DFT results

ordered Li2Sn0.5Si0.5S3 (P1) (+3% [100] uniaxial strain) was studied in DFT (r2SCAN), where its optical transition energy (median) equals 7.005 eV, its strain energy per atom equals 2.763 meV per atom and its uniaxial normal stress (compression negative) equals 1.565 GPa.
Within mBJ, Ca3CdO4 (Pmmm) is found to have an optical transition energy (median) of 9.634 eV.
Within DFT-LDA, silicon(IV) selenide (Ibam) (external pressure of 6 GPa) is found to have an optical transition energy (median) of 5.353 eV.
CaSnN2 (P4/nmm) (keeping the CaZrN2 lattice) was studied in DFT (PBEsol), where its optical transition energy (median) equals 5.140 eV.
Within hybrid DFT (HSE06), AgGaSO (Pc) (P1 chemical order, 50% hetero-pairs) is found to have an optical transition energy (median) of 7.294 eV.
scheelite-type zirconium(IV) silicate (external pressure of 4 GPa) was studied in DFT (PBEsol), where its optical transition energy (median) equals 9.261 eV.
AgS2TaO7 (Cmcm) was studied in vdW-DF2, where its optical transition energy (median) equals 7.273 eV.
Cs4BiPO5 (Cm) was studied in DFT (r2SCAN), where its optical transition energy (median) equals 7.489 eV.
CaMgAl2O5 (Cm) was studied in DFT (r2SCAN), where its optical transition energy (median) equals 11.60 eV.
Within DFT (r2SCAN), Mg2AlBiO6 (R3) is found to have an optical transition energy (median) of 8.146 eV.
Within DFT (PBEsol), arsenious oxide (P6_3mc) (external pressure of 12 GPa) is found to have an optical transition energy (median) of 5.067 eV.
Within DFT (r2SCAN), double perovskite calcium magnesium tungstate is found to have an optical transition energy (median) of 8.548 eV.
ordered Mg0.5Cd0.5Se (Amm2) was studied in SOGGA, where its optical transition energy (median) equals 5.291 eV.
Within BEEF-vdW, Kr (Fm-3m) (at 4 GPa) is found to have an optical transition energy (median) of 12.83 eV.
Within DFT (r2SCAN), Cs4BiAsO5 (Cm) is found to have an optical transition energy (median) of 8.320 eV.
Within G0W0+BSE, 4H-zinc monosulfide ((11-20) in-plane biaxial strain of +1%, no out-of-plane cell relaxation) is found to have an optical transition energy (median) of 6.096 eV.
aluminium tetraoxycarbide (Cmc2_1) (under +4.5% shear between [010] and [100]) was studied in DFT (PBEsol), where its optical transition energy (median) equals 8.770 eV, its strain energy per atom equals 4.755 meV per atom and its shear stress equals 2.726 GPa.
SrSbO3 (C2/m) (keeping the SrBiO3 lattice) was studied in DFT (PBEsol), where its optical transition energy (median) equals 4.680 eV.
Within DFT (r2SCAN), In4GaB2P7 (Imm2) is found to have an optical transition energy (median) of 4.471 eV.
Within DFT (r2SCAN), PbBPO5 (P3121) (+2.4% biaxial strain in the (10-10) plane, other dimensions held) is found to have an optical transition energy (median) of 10.22 eV, a strain energy per atom of 8.982 meV per atom and a ⟨σ_∥⟩ (tension positive) of 5.292 GPa.
Within r2SCAN+D3(BJ), ordered Hf0.5Zr0.5S1.75Se0.25 (P3m1) is found to have an optical transition energy (median) of 4.468 eV.
Within HSE12, Ca2OsBiO6 (R-3) (-3% biaxial strain in the (0001) plane, other dimensions held) (remark: doubtful: the result may have an error that comes from the set-up or the analysis) is found to have an optical transition energy (median) of 7.628 eV.
Within DFT (r2SCAN), YLuN2 (P-3m1) (at 4 GPa) is found to have an optical transition energy (median) of 3.879 eV.
CoGaO3 (P6_3/mmc) was studied in HSE06+BSE, where its optical transition energy (median) equals 5.898 eV.
yttrium oxyorthosilicate (Pnma) was studied in DFT (PBEsol), where its optical transition energy (median) equals 9.559 eV.
ordered Cd0.4Zn0.6S0.8Te0.2 (R3m) was studied in DFT (r2SCAN), where its optical transition energy (median) equals 5.519 eV.
Within MS-B86bl, MoO3-II (P21/m) (-1% biaxial strain in the (001) plane) is found to have an optical transition energy (median) of 5.648 eV.
Within WC, Cs2AgRhCl6 (Fm-3m) is found to have an optical transition energy (median) of 3.593 eV.
Cu2AlBS4 (C2) was studied in DFT (PBEsol), where its optical transition energy (median) equals 5.486 eV.
4H-stannic sulfide (P6_3mc) (+2% [11-20] uniaxial strain) was studied in DFT (r2SCAN), where its optical transition energy (median) equals 5.900 eV.
Within DFT (r2SCAN), ordered RuAs1.5P0.5 (Pm) is found to have an optical transition energy (median) of 3.755 eV.
Within DFT (PBEsol), Ca3In2O6 (I4/mmm) (keeping the Sr3In2O6 lattice) is found to have an optical transition energy (median) of 6.375 eV.